We ran HSE06-D3//r2SCAN+rVV10 on RuCp2 adsorbed on hydroxylated monoclinic ZrO2(-111), with 4.5 bridging OH per nm² (intact molecule, surface coverage 0.75 nm^-2) (remark: not checked against measurements) and found that its adsorption energy (negative if bound) is -1.05 eV. We ran DD-RSH-CAM on B on O's site in α-Al2O3 (space group R-3c) and found that its distance from the B atom to its nearest neighbour, O (charge +1) is 1.59 Å, its displacement of the B atom from the lattice site (charge +1) is 1.04 Å, its distance from the B atom to its nearest neighbour, Al (charge 0) is 1.99 Å, its displacement of the B atom from the lattice site (charge 0) is 0.18 Å, its distance from the B atom to its nearest neighbour, Al (charge -1) is 1.96 Å and its displacement of the B atom from the lattice site (charge -1) is 0.08 Å. We ran r2SCAN+rVV10 on Al,Ta-codoped polar orthorhombic Hf0.5Zr0.5O2 (Pca2₁) with 6.25% Al and 6.25% Ta on the cation sites (zero stress, single Hf14Zr14Al2Ta2O64 SQS, single domain, axis 1 ∥ long axis, axis 3 ∥ P (fluorite reference)) and found that its clamped-ion piezoelectric constant e33 is 0.60 C/m², its internal-strain part of the piezoelectric constant e33 is -2.29 C/m² and its clamped-ion elastic constant C33 is 450 GPa. When the ionizing electron–TiCl2(OH) collision producing TiCl2 + OH⁺ + 2e in the gas phase is calculated with ωB97M-V//ωB97X-D3(BJ) (remark: not checked against measurements), the thermochemical threshold energy at 0 K is 17.84 eV.